Simulation summary

Q: What does r2SCAN+rVV10 give for S1 Te2 Y3 (space group P-3m1)?
A: The V$_{zz}$(Te) is 5.61 ×10²¹ V/m², the η$_{Q}$(Te) is 0.00, the V$_{zz}$(S) is -1.28 ×10²¹ V/m², the η$_{Q}$(S) is 0.00, the absolute value of eQV_zz/h at the sulfur nucleus is 2.15 MHz and the highest S NQR frequency is 1.08 MHz.

Q: What does r2SCAN give for K3 Np1 S6 Sc2 (space group C2/m)?
A: The V$_{zz}$(Sc) is 0.50 ×10²¹ V/m², the η$_{Q}$(Sc) is 0.39, the absolute value of eQV_zz/h at the scandium nucleus is 2.64 MHz and the highest Sc NQR frequency is 0.556 MHz.

Q: What does r2SCAN give for Sr3Al3NbSi2O14 (space group P321)?
A: The V$_{zz}$(Si) is -2.38 ×10²¹ V/m² and the η$_{Q}$(Si) is 0.00.

Task: estimate the r2SCAN result for TbMo6S8 (space group R-3).
Answer: V$_{zz}$(Mo) 3.61 ×10²¹ V/m², η$_{Q}$(Mo) 0.82, absolute value of eQV_zz/h at the molybdenum nucleus 1.92 MHz and highest Mo NQR frequency 0.524 MHz